HgCdP4 (C2221) by r²SCAN+rVV10 => modulus of rigidity 25 GPa, Young's modulus 63 GPa
Nb2SrSi4O14 (#7) by DFT (r2SCAN) => modulus of rigidity 52 GPa, Young's modulus 131 GPa
WTaTi2C4 (#119) by DFT (r2SCAN) => modulus of rigidity 232 GPa, Young's modulus 559 GPa
AlCdKTe3 (#15) by DFT (r2SCAN) => modulus of rigidity 9 GPa, Young's modulus 24 GPa
CoNaAs (#129) by DFT (r2SCAN) => modulus of rigidity 31 GPa, Young's modulus 76 GPa
V2TiB2N (#59) by DFT (r2SCAN) => modulus of rigidity 228 GPa, Young's modulus 540 GPa
NbMn3O8 (#3) by r²SCAN+U => modulus of rigidity 75 GPa, Young's modulus 200 GPa
OsRuReB6 (#38) by DFT (r2SCAN) => modulus of rigidity 248 GPa, Young's modulus 598 GPa
TaTi2 (#191) by DFT (r2SCAN) => modulus of rigidity 50 GPa, Young's modulus 135 GPa
K3InSb2 (Ibam) by r²SCAN+rVV10 => modulus of rigidity 7 GPa, Young's modulus 18 GPa
CuPdGe (#189) by DFT (r2SCAN) => modulus of rigidity 39 GPa, Young's modulus 107 GPa
Cu3Ti (#129) by DFT (r2SCAN) => modulus of rigidity 53 GPa, Young's modulus 141 GPa
PtCo2Cs2Te6 (#14) by DFT (r2SCAN) => modulus of rigidity 15 GPa, Young's modulus 40 GPa
Cs2MgHgBr6 (Fm-3m) by r²SCAN+rVV10 => modulus of rigidity 14 GPa, Young's modulus 36 GPa
ScCsSe2 (#166) by r²SCAN+rVV10 => modulus of rigidity 27 GPa, Young's modulus 68 GPa
AlBe6CuLi (#160) by DFT (r2SCAN) => modulus of rigidity 115 GPa, Young's modulus 255 GPa